When the reaction ZrCp2Cl* → ZrCp2* + Cl* on Al-terminated D023-ZrAl3(110) is calculated with harmonic transition-state theory on r²SCAN+rVV10//rev-vdW-DF2 (remark: the same calculation in rev-vdW-DF2 missed its lab check on barriers; the barrier may be far too high, as the path may not begin at the reactant's lowest pose), the log10 of the forward rate constant in s⁻¹ (200 °C) is 4.1, the log10 of the forward rate constant in s⁻¹ (300 °C) is 5.6, the log10 of the forward rate constant in s⁻¹ (400 °C) is 6.6 and the log10 of the backward rate constant in s⁻¹ (300 °C, per site at unit coverages) is 5.5.
We ran PBE0-D3(BJ)/SMD//B3LYP-D4 on the aqueous cleavage of the Sc-O bond of Sc(OH)F(H2O)-OSc(OH)2(H2O) (a cluster model of Sc2O3) by HF (3 further explicit waters, etchant at 1 mol/L, a path on which the metal first binds the new group) (remark: this method missed its lab check; includes the metal's uptake of water; the metal may hold too few waters; forms with a further bridge, which can be much lower, were left out) and found that its Gibbs energy of the reactant complex relative to the separated reactants (25 °C) is -76.3 kJ/mol, its Gibbs energy of the first transition state relative to the separated reactants (Sc-F forms, 25 °C) is -51.4 kJ/mol, its Gibbs energy of the intermediate relative to the separated reactants (with the bond whole and a new group other than water on the metal, 25 °C) is -109.0 kJ/mol, its Gibbs energy of the second transition state relative to the separated reactants (Sc-O breaks, 25 °C) is -69.1 kJ/mol and its Gibbs energy of the product complex relative to the separated reactants (25 °C) is -85.4 kJ/mol.
When Al(CH$_{3}$)$_{2}$ on Al/Ni-terminated NiAl(110) in the presence of preadsorbed CH$_{3}$ (5.3 × 10¹⁴ cm⁻²) (0.94 nm² surface supercell) is calculated with r²SCAN+rVV10//rev-vdW-DF2 (remark: the same calculation in rev-vdW-DF2 missed its lab check on clean surfaces), the formation energy (against Al(s), CH4(g) and H2(g)) is 0.10 eV and the change in adsorption energy from the clean surface (positive if weaker) is -0.08 eV.
We ran TASK on r²SCAN geometries on AlP (F-43m) at a substitutional Zn doping level of 3.8×10²⁰ cm⁻³ (Al-site dopant fraction x = 1.56%) (regularly spaced neutral dopants, constrained to the pristine r2SCAN cell, no SO coupling) (remark: the same calculation in HSE06 missed its lab check) and found that its optical effective mass (undoped host with as many holes in rigid bands) is 0.618 m_e and its unscreened plasma energy (undoped host with as many holes in rigid bands) is 0.921 eV.